Computed values

IrSn2 (Fm-3m), Ti substituting for Sn, 1 in 16 by PBEsol+DMFT -> maximum dynamically screened moment of a d shell in the paramagnetic state 0.091 μ_B, largest equal-time local magnetic moment of any d shell 1.571 μ_B
β-ZrMo2O8, Ta dopant on a Zr site, substituted fraction x = 1/4 by HSE06 -> calculated largest Eg near the Fermi energy 3.477 eV, calculated E_gap (HOMO-LUMO) 0.083 eV, total spin moment per cell 1 μ_B, maximum local spin moment 0.221 μ_B
AlNbO4 (I41md), Hg substituting for Al, 1 in 6 by SOGGA -> calculated largest Eg near the Fermi energy 1.804 eV, calculated E_gap (HOMO-LUMO) 0.000 eV
YIrSi (Pnma), (010) surface, 6.3 Å film by HSEsol -> N(E) within ~0.2 eV of EF 0.427 states/eV per atom
Ir2 O9 Sr4 (P-3m1) by r2SCAN -> mass density 6.668 g/cm^3, mean distance to the closest neighbouring atom 2.121 Å, cell length a 5.705 Å, unit-cell parameter c 7.766 Å, average distance from Sr to its 6 nearest neighbors 2.677 Å
C3 Ge5 (I-42m) by PBEsol -> elastic Debye temperature θD 578.2 K
Sc2FeCo3 (R-3m), Ni substituting for Fe, 1 in 4 by PBEsol+DMFT -> maximum dynamically screened moment of a d shell in the paramagnetic state 1.264 μ_B, largest equal-time local magnetic moment of any d shell 2.117 μ_B
In4GaAs3Sb2 (R3m) by MACE-MPA-0 (machine-learned potential) (remark: without LO-TO splitting) -> highest Γ-point phonon frequency 207 cm⁻¹
Al4 Co1 Cu2 Ru1 (P4mm), Cd dopant on an Al site (next to 6 Al, 4 Co and 4 Cu), substituted fraction x = 1/16 by r2SCAN -> substitution energy 1.71 eV
(110) Fe3 Pd5 surface (P4/mmm), slab thickness = 3.8 Å by r2SCAN (remark: doubtful: it includes the strain energy of another functional's geometry) -> surface energy 1.84 J/m^2
Y2Pd5Cu5 (Pmmm) by optB88-vdW -> N(E) within ~0.4 eV of EF 0.330 states/eV per atom
As5 Ga5 In2 P2 (P1) by GW (G0W0@r2SCAN) -> calculated largest Eg near the Fermi energy 1.345 eV, calculated E_gap (HOMO-LUMO) 1.345 eV
Cu1 S1 Sc2, (110)-cut slab, thickness: approx. 10 Å, indexing: ordered cell, substitution: Y for outermost Sc by r2SCAN -> N(E) within ~0.2 eV of EF 0.703 states/eV per atom
Ag1 Ga1 O2 (Pna21), P dopant on an O site (3-fold site), substituted fraction x = 1/16 by r2SCAN+D3(BJ) -> total spin moment per cell 1 μ_B, maximum local spin moment 0.233 μ_B
Al4 Hf1 Ti2 (I4/mmm), In dopant on an Al site, substituted fraction x = 1/16 by LDA (remark: doubtful: it includes the strain energy of another functional's geometry) -> substitution energy 0.45 eV
HfPtSe2Te2 (P-3m1), neutral Se-on-Hf antisite, 24-atom cell by LDA (remark: doubtful) -> N(E) within ~0.4 eV of EF 0.242 states/eV per atom
cubic antiperovskite Ba3SnN, Bi dopant on a Sn site, substituted fraction x = 1/8 by v2-sregTM -> N(E) within ~0.4 eV of EF 1.138 states/eV per atom
AgAlS2 (P3m1) by PBEsol -> shear modulus (VRH average) 35.62 GPa, Young's modulus E in the Hill approximation 94.20 GPa, single-crystal elastic constant C11 135.1 GPa, single-crystal elastic constant C12 52.61 GPa, single-crystal elastic constant C13 58.96 GPa, single-crystal elastic constant C33 197.0 GPa
Au9 Cu1 In2 (P4/mmm), Ag dopant on an Au site (site 4 of 4), substituted fraction x = 1/18 by r2SCAN -> N(E) within ~0.4 eV of EF 0.302 states/eV per atom
Ga3 Hf5 (P63/mcm), neutral Hf monovacancy (8-fold site), cell size N_atoms = 32 by PBEsol -> N(E) within ~0.4 eV of EF 0.801 states/eV per atom
Hf1 S8 Sn2 Zr1 (P2/m), neutral interstitial Cu atom, cell size N_atoms = 24 by vdW-DF-C09 -> calculated E_gap (HOMO-LUMO) 0.000 eV
Mg1 Se1 Te1 Zn1 (R3m), Bi dopant on a Se site, substituted fraction x = 1/16 by HSE06 -> calculated largest Eg near the Fermi energy 1.243 eV, calculated E_gap (HOMO-LUMO) 0.881 eV, total spin moment per cell 1 μ_B, maximum local spin moment 0.282 μ_B
Au2 In7 Sr3 (C2/m) by r2SCAN+rVV10 -> volume 26.1 Å3/atom
(001) Pd2 Sb1 Sr1 surface (Pnma), slab thickness = 9.5 Å by HSE06 -> WF 3.63 eV